First-principles data

Task: estimate the HSE06 result for Mg2PtPd (P4/mmm).
Answer: incompressibility 116 GPa

Q: What does PBEsol+D3(BJ) give for Rb2BiIO6 (Fm-3m) (remark: doubtful: it includes the strain energy of another functional's geometry)?
A: The formation energy from the elements is -1.1 eV/atom.

Task: estimate the AM05 result for ordered Ba0.25Ca0.75Se (No. 123) (under 6 GPa pressure).
Answer: mean atomic volume 26 Å3/atom

Task: estimate the PBEsol+U result for KLaSi2O6 (No. 225).
Answer: calculated VBM–CBM gap 2.9 eV